Q: What does HSE06 ΔSCF on r2SCAN geometries give for an In atom (with a share of the trapped electrons; neighbours O at 2.13, 2.14 and 2.29 Å; nearest metal In at 2.92 Å; 2.65 Å from the defect) at interstitial H (charge -1; as a hydroxyl; nearest metals Zn at 2.4 Å, Ga at 2.6 Å, In at 2.6 Å, In at 2.7 Å and Ga at 2.9 Å) in low-density a-InGaZnO4 (ρ = 5.24 g/cm³) (remark: not checked against measurements; a learned potential made the glass; metals trap two of the electrons, and in HSE06 such forms are almost never as stable as charge +1; without the cell's charged background, about 0.2 eV higher per unit of positive charge)?
A: The ΔBE(In 3d) relative to the In mean in the defect-free film is -0.18 eV.